DFT results

Compound, Space group, System, Method, Remark, Result, observed
gamma-GaSe, R3m, -1.2% biaxial strain in the (0001) plane, rev-vdW-DF2, -, reciprocal of the direction-averaged inverse hole effective mass 0.228 m_e; energy difference ΔE with respect to the unstrained lattice 2.645 meV/atom; half-trace of the in-plane stress tensor (compression negative) -1.340 GPa, "GaSe (phase not stated): hole mass 0.5 m_e (density-of-states, approximate value, p-type, Hall constant)"
Zn3VN3, P63/mmc, -, WC, -, reciprocal of the direction-averaged inverse hole effective mass 0.165 m_e, -
GeSi2, Imma, -, r²SCAN, -, reciprocal of the direction-averaged inverse hole effective mass 0.180 m_e, -
AgSbO2, C2/m, -, TPSS, -, reciprocal of the direction-averaged inverse hole effective mass 0.998 m_e, -
hexagonal GaN, -, "+2% biaxial strain in the (0001) plane, other dimensions held", AM05, -, reciprocal of the direction-averaged inverse hole effective mass 0.348 m_e; energy difference ΔE with respect to the unstrained lattice 12.53 meV/atom; half-trace of the in-plane stress tensor (compression negative) 8.156 GPa, "unstrained GaN (wurtzite, P63mc): hole mass 0.8 m_e"
Pb2ScTaO6, P4/mmm, -, PBEsol, doubtful, reciprocal of the direction-averaged inverse hole effective mass 0.487 m_e, -
Pb2SnTiO6, P4/mmm, -, PBE, -, reciprocal of the direction-averaged inverse hole effective mass 0.483 m_e, -
Al6Se5S, Cm, -, r2SCAN+D4, -, reciprocal of the direction-averaged inverse hole effective mass 0.523 m_e, -